compound, symmetry, theory, remark, result
NaLiNb2O6, Pc, evGW0, -, computed VBM–CBM gap 5.21 eV
ScAlSe3, Cmc21, rev-vdW-DF2, -, heat of formation -1.30 eV/atom
CuBe2BS4, Pmn21, HSE06 hybrid DFT, -, magnetic moment per atom 0.00 μ_B/atom
Li2Ti3ReSi3, Amm2, r2SCAN meta-GGA, -, heat of formation -0.50 eV/atom
Ta9O21(PO4), P4/n, r2SCAN meta-GGA, without LO-TO splitting, maximum zone-center phonon frequency (no LO-TO splitting) 1110 cm-1
elpasolite cesium sodium indium chloride, -, the Bethe-Salpeter equation (on r2SCAN's bands), -, BSE binding energy of the lowest singlet exciton 1.074 eV; energy of the first bright exciton relative to the lowest singlet exciton 383 meV; E(first non-dark singlet) − E(S_1) 383 meV; total oscillator strength of the first bright excitonic transition 1.61 per nm³; first bright exciton's oscillator strength in its most strongly absorbed polarisation 1.6 per nm³; energy of the lowest singlet exciton relative to the lowest triplet 195.1 meV
RbDyO2, R-3m, r2SCAN meta-GGA, -, heat of formation -2.98 eV/atom
NaCaSb, P63/mmc, r2SCAN meta-GGA, -, ρ_calc 3.62 g/cm^3; E_coh 2.85 eV/atom